Calculated properties

r²SCAN+SOC run on Ti₂PtCuAl₂(112̄0) slab in P6̄m2, No. 187, t_film = 6.5 Å finished: work function Φ = 4.72 eV